Computed values

2H-WSe2 (space group P63/mmc) with Te replacing 2.08% of the Se atoms (6.7×10²⁰ cm⁻³), layered crystal in bulk form, neutral dopant superlattice, r2SCAN+rVV10 cell parameters of the undoped host, SOC excluded by LAK on r²SCAN+rVV10 geometries (remark: the same calculation in HSE06 missed its lab check) => theoretical energy gap change due to doping, between the band edges of host character -0.013 eV
MgZnO2 (Pmc21) with H replacing 3.12% of the O atoms, i.e. 1.3×10²¹ H atoms per cm³, ordered alloy, periodic array of neutral dopants, site beside 2 Mg and 2 Zn, at the undoped r2SCAN lattice, site symmetry m, no spin-orbit coupling by r2SCAN (remark: the same calculation in HSE06 missed its lab check; another form is close in energy, and other methods may prefer it) => theoretical energy gap change due to doping, between the band edges of host character 0.228 eV
crystalline BP (F-43m) containing 3.12 Sn_B impurities per hundred B sites (1.3×10²¹ cm⁻³), periodically repeated neutral dopants, lattice constants fixed at the undoped r2SCAN values, no SOC by TASK on r²SCAN geometries (remark: the same calculation in HSE06 missed its lab check) => theoretical energy gap change due to doping, between the band edges of host character -0.162 eV
MgZnO2 in space group Pmc2₁ with 3.12% Al substitution on the Mg sublattice, 6.6×10²⁰ cm⁻³, ordered alloy, neutral dopants in a periodic supercell, undoped r2SCAN lattice parameters, without SOC by TASK on r²SCAN geometries (remark: the same calculation in HSE06 missed its lab check) => theoretical energy gap change due to doping, between the band edges of host character -0.082 eV
vanadium-doped R3m InGaZnO4 with a dopant concentration of 1.4×10²¹ cm⁻³ (11.1% of the zinc sites), Ga and Zn on separate crystal planes, periodically arranged neutral dopants, cell fixed to the undoped r2SCAN one, spin-orbit interaction omitted by TASK on r²SCAN geometries (remark: the same calculation in HSE06 missed its lab check) => theoretical energy gap change due to doping, between the band edges of host character 0.163 eV
Sb_Ti-doped TiO2 anatase (I41/amd) at 1.56% Ti-site occupancy (4.6×10^20 cm^-3), periodically repeated neutral dopants, lattice constants fixed at the undoped r2SCAN values, no SOC by TASK on r²SCAN geometries (remark: the same calculation in HSE06 missed its lab check) => theoretical energy gap change due to doping, between the band edges of host character 0.062 eV
2H-MoTe2 (space group P63/mmc) with Nb replacing 2% of the Mo atoms (2.6×10²⁰ cm⁻³), layered crystal in bulk form, neutral dopant superlattice, r2SCAN+rVV10 cell parameters of the undoped host, SOC excluded by TASK on r²SCAN+rVV10 geometries (remark: the same calculation in HSE06 missed its lab check) => theoretical energy gap change due to doping, between the band edges of host character -0.021 eV
InAlP2 (P-4m2) with Sn on 6.25% of the Al sites (6.8×10²⁰ cm⁻³), ordered alloy, periodic array of neutral dopants, at the undoped r2SCAN lattice, no spin-orbit coupling by HSE06 on r²SCAN geometries (remark: not checked against measurements; other states lie between the host-like edges) => theoretical energy gap change due to doping, between the band edges of host character -0.008 eV, theoretical Eg between filled and empty bands (doped supercell, sampled k-points) 0.178 eV
crystalline AlP (F-43m) containing 6.25 Cd_Al impurities per hundred Al sites (1.5×10²¹ cm⁻³), periodically repeated neutral dopants, lattice constants fixed at the undoped r2SCAN values, no SOC by LAK on r²SCAN geometries (remark: the same calculation in HSE06 missed its lab check) => theoretical energy gap change due to doping, between the band edges of host character -0.141 eV
chlorine-doped GeO2 in the rutile (P42/mnm) structure (Cl on 2.08% of O sites, 1.5×10²¹ Cl atoms per cm³), periodically repeated neutral dopants, lattice constants fixed at the undoped r2SCAN values, no SOC by LAK on r²SCAN geometries (remark: the same calculation in HSE06 missed its lab check) => theoretical energy gap change due to doping, between the band edges of host character -0.003 eV
2H-MoSe2 (space group P63/mmc) with Zr replacing 4.17% of the Mo atoms (6.7×10²⁰ cm⁻³), layered crystal in bulk form, neutral dopant superlattice, r2SCAN+rVV10 cell parameters of the undoped host, SOC excluded by LAK on r²SCAN+rVV10 geometries (remark: the same calculation in HSE06 missed its lab check) => theoretical energy gap change due to doping, between the band edges of host character -0.078 eV
GaP (F-43m) with C on 3.12% of the P sites (7.7×10²⁰ cm⁻³), periodic array of neutral dopants, at the undoped r2SCAN lattice, no spin-orbit coupling by LAK on r²SCAN geometries (remark: the same calculation in HSE06 missed its lab check) => theoretical energy gap change due to doping, between the band edges of host character 0.001 eV
crystalline InP (F-43m) containing 6.25 Tl_In impurities per hundred In sites (1.2×10²¹ cm⁻³), ordered doping with neutral centers, lattice parameters constrained to undoped r2SCAN+rVV10 values, excluding spin-orbit coupling by r2SCAN (remark: the same calculation in HSE06 missed its lab check) => theoretical energy gap change due to doping, between the band edges of host character -0.113 eV
crystalline InAs (F-43m) containing 6.25 N_As impurities per hundred As sites (1.1×10²¹ cm⁻³), ordered doping with neutral centers, lattice parameters constrained to undoped r2SCAN+rVV10 values, excluding spin-orbit coupling by TASK on r²SCAN geometries (remark: the same calculation in HSE06 missed its lab check) => theoretical energy gap change due to doping, between the band edges of host character -0.503 eV
diamond-structure Ge (Fd-3m) in which Mg replaces 1.56% of the atoms (N_Mg = 6.8×10²⁰ cm⁻³), neutral dopants on a regular lattice, r2SCAN cell of the dopant-free crystal, SOC off, L valley used for the CBM by r2SCAN (remark: the same calculation in HSE06 missed its lab check; the band edge that is followed isn't the host's outermost in this method) => theoretical energy gap change due to doping, between the band edges of host character -0.127 eV
Zn2SnO4 (P4122) with F on 3.12% of the O sites (1.5×10²¹ cm⁻³), periodic array of neutral dopants, site beside 3 Zn and 1 Sn, at the undoped r2SCAN lattice, site symmetry 1, no spin-orbit coupling by r2SCAN (remark: the same calculation in HSE06 missed its lab check; another form is close in energy, and other methods may prefer it) => theoretical energy gap change due to doping, between the band edges of host character -0.074 eV